Computed values

Formula, Space group, System, Method, Result, observed
Ni4GeSi3, Pm, -, PBE, "near-Fermi-level density of states (DOS, window half-width ≈ 0.2 eV) 0.301 states/eV per atom", -
SbVS4, P3m1, -3% biaxial strain in the (0001) plane, PBE+D3(BJ), "near-Fermi-level density of states (DOS, window half-width ≈ 0.2 eV) 0.445 states/eV per atom; spin polarization near the Fermi level 25.89 %; max. atomic spin moment ms 1.034 μB; E_strain 17.64 meV/atom; mean in-plane normal stress in the tension-positive convention -4.864 GPa", -
lonsdaleite-type Sn, -, -, PBE, "near-Fermi-level density of states (DOS, window half-width ≈ 0.2 eV) 0.053 states/eV per atom", -
TiTaCN, R3m, -, PBEsol, "near-Fermi-level density of states (DOS, window half-width ≈ 0.2 eV) 0.327 states/eV per atom; avg. Fermi velocity vF 6.852 10⁵ m/s", -
MnGaGe, P4/nmm, -1% biaxial strain in the (100) plane, PBE, "near-Fermi-level density of states (DOS, window half-width ≈ 0.2 eV) 0.580 states/eV per atom; max. atomic spin moment ms 1.817 μB; E_strain 1.233 meV/atom; mean in-plane normal stress in the tension-positive convention -1.388 GPa", "unstrained MnGaGe (Cu2Sb type, P4/nmm): ordered moment = 1.66 μB (for Mn, M(I) site)"
ZrTiPb2, Pmma, +1% uniaxial strain along [100], LDA, "near-Fermi-level density of states (DOS, window half-width ≈ 0.2 eV) 0.540 states/eV per atom; E_strain 0.521 meV/atom; longitudinal stress in uniaxial tension (+) or compression (−) 0.715 GPa", -
In2Al5, I4/mmm, -, AM05, "near-Fermi-level density of states (DOS, window half-width ≈ 0.2 eV) 0.393 states/eV per atom", -
TaNbAl6, C2/m, at 8 GPa, PBEsol, "near-Fermi-level density of states (DOS, window half-width ≈ 0.2 eV) 0.125 states/eV per atom", -